Computed values

Calculations on interstitial N next to interstitial O in 4H-SiC (P63mc) (4H polytype, charge +2, spin 1/2, about Cs symmetry, nucleus: N with 2 C at 1.39 to 1.43 Å and 1 Si at 1.68 Å, part of the defect and with the most spin) with r2SCAN on HSE06 geometries yield an e²Qq/h (¹⁴N) of 2.88 MHz and an integrated spin magnetization in the atom's Voronoi volume of 0.316 electrons.

Calculations on interstitial H next to interstitial N in monoclinic HfO2 (P21/c) (charge -1, spin 1/2, about C1 symmetry, nucleus: N with 1 H at 1.01 Å and 3 Hf at 2.21 to 2.32 Å, part of the defect and with the most spin) with r2SCAN on HSE06 geometries (remark: this charge is never the stable one; the sign means little, as η is near 1) yield an e²Qq/h (¹⁴N) of -2.92 MHz.

Calculations on a pair made of an iron-for-gallium substitution and a vacant nitrogen site in GaN (gallium(III) nitride) (charge 0, spin 2, about Cs symmetry, nucleus: N with 3 Ga at 1.92 to 1.95 Å and 1 Fe at 1.99 Å, 1.99 Å from the atom with the most spin) with r2SCAN on HSE06 geometries yield an e²Qq/h (¹⁴N) of -0.84 MHz and an integrated spin magnetization in the atom's Voronoi volume of 0.116 electrons.

With r2SCAN on HSE06 geometries, we obtain for a silicon-for-aluminum substitution in AlN (aluminum nitride) (charge 0, spin 1/2, about Cs symmetry, nucleus: N with 1 Si at 1.80 Å and 3 Al at 1.90 to 1.94 Å, 1.8 Å from the atom with the most spin, mean of 2 alike) (remark: this charge is never the stable one) an e²Qq/h (¹⁴N) of 0.92 MHz and an integrated spin magnetization in the atom's Voronoi volume of 0.073 electrons.

With r2SCAN on HSE06 geometries, we obtain for a pair made of a vacant nitrogen site and hydrogen at an interstitial site in β-silicon nitride (charge -1, spin 1/2, on the N site with 3 Si at a mean 1.74 Å, about C1 symmetry, nucleus: N with 3 Si at 1.71 to 1.77 Å, 3.91 Å from the atom with the most spin) (remark: this charge is never the stable one) an e²Qq/h (¹⁴N) of -2.46 MHz and an integrated spin magnetization in the atom's Voronoi volume of 0.043 electrons.

With r2SCAN on HSE06 geometries, we obtain for nitrogen at an interstitial site in α-aluminum oxide (No. 167) (charge +1, spin 1, about C1 symmetry, nucleus: N with 1 O at 1.26 Å and 2 Al at 1.90 to 2.15 Å, part of the defect and with the most spin) (remark: a lower, rearranged state exists; the ground state is unsure) an e²Qq/h (¹⁴N) of 2.70 MHz and an integrated spin magnetization in the atom's Voronoi volume of 1.114 electrons.

Calculations on an oxygen divacancy in sinoite (disilicon dinitride oxide) (charge +1, spin 1/2, about Cs symmetry, nucleus: N with 3 Si at 1.69 to 1.78 Å, 1.69 Å from the atom with the most spin, mean of 2 alike) with r2SCAN on HSE06 geometries (remark: this charge is never the stable one) yield an e²Qq/h (¹⁴N) of -2.10 MHz and an integrated spin magnetization in the atom's Voronoi volume of 0.060 electrons.

Calculations on N on O's site in cubic Y2O3 (Ia-3) (charge +3, spin 1, about C1 symmetry, nucleus: N with 1 O at 1.26 Å and 3 Y at 2.45 to 2.72 Å, part of the defect and with the most spin) with r2SCAN on HSE06 geometries (remark: this charge is never the stable one) yield an e²Qq/h (¹⁴N) of 2.28 MHz and an integrated spin magnetization in the atom's Voronoi volume of 1.269 electrons.